Simulation summary

With rev-vdW-DF2, we obtain for the Ru2 cluster on a (101)-oriented α-cristobalite SiO$_2$ substrate with NH$_2$ at an areal density of 4.9 nm⁻² (non-reacted adsorption configuration) (remark: the same calculation in r2SCAN+rVV10 missed its lab check; the surface is metastable, as it has a lower form) an energy of the heaped or upright form less the flat-lying form of 0.27 eV.
With RPBE, we obtain for a chlorine dopant on a lutetium site in Al3 Lu1 [Pm-3m] (remark: not checked against measurements) a formation energy above that of the most favorable Cl site, at the Al-rich extreme where the formation energy of a native defect falls to zero of 0.00 eV, a formation energy above that of the most favorable Cl site, at the Lu-rich extreme where the formation energy of a native defect falls to zero of 2.83 eV and a ΔE$_f$ relative to the most stable Cl site (midpoint chemical potentials) of 1.17 eV.
With r2SCAN with HSE06 band edges, we obtain for an arsenic dopant on a zirconium site in ordered Hf$_{0.5}$Zr$_{0.5}$O$_2$ [Cmmm] (each chemical potential set to the energy per atom of the pure element) (remark: not checked against measurements) a defect formation energy with E$_F$ halfway between the VBM and CBM of 8.38 eV and a favored charge state for the Fermi level at the gap center of 1 e.
Calculations on rock-salt LaS [Fm-3m] with RPBE + Boltzmann transport with electron-phonon scattering (remark: the same calculation in r2SCAN missed its lab check; without dispersion, so weakly bound layers or chains may lie too far apart) yield a phonon-limited electrical resistivity at 295 K of 19.6 uOhm cm and an electron mean free path λ at 295 K, from the ρλ product and the phonon-limited resistivity of 5.91 nm.